Computed values

Compound, Space group, Case, Functional, Result
HgAs2, "Pna21, #33", on the lattice of ZnAs2, HSE06 hybrid DFT, mean distance to the nearest neighbour 2.379 Å; mean distance from the Hg site to its 4 nearest neighbours 2.536 Å
CsHgTlCl6, "P312, #149", "+3% uniaxial strain along [11-20], other dimensions held", HSE06 hybrid DFT, mean distance to the nearest neighbour 2.718 Å; shortest distance from Hg to its first shell of neighbours 2.656 Å; longest distance from Hg to its first shell of neighbours 2.777 Å